First-principles data

T-phase (P42/nmc) HfO2 (001) film with 6 layers of metal ions and vacuum on both sides, indexed on a 3.6 × 3.6 × 5.2 Å cell, with 1 × (O replaced by 2 Cl) on each face per 25 Å² cell by r2SCAN on r2SCAN+rVV10 geometries (remark: not checked against measurements; it may have no barrier to the lower form; only metastable) -> surface energy γ (mean of both faces, relative to the crystal and free HCl and H2O at 0 K) 1.46 J m⁻², energy with respect to the bulk monoclinic (P21/c) phase and isolated HCl and H2O molecules at 0 K 534.0 meV per cation, absolute vacuum-level difference between the two surfaces 0.00 eV
free-standing (100) slab of antipolar orthorhombic (Pbca) ZrO2 with 4 cation layers, indexed on a 10.1 × 5.3 × 5.1 Å cell, bare by PBEsol on r2SCAN+rVV10 geometries (remark: not checked against measurements; it may have no barrier to the lower form; only metastable) -> surface energy γ (mean of both faces) 1.72 J m⁻², E_rel (reference: bulk monoclinic P21/c) 758.8 meV per cation, absolute vacuum-level difference between the two surfaces 0.00 eV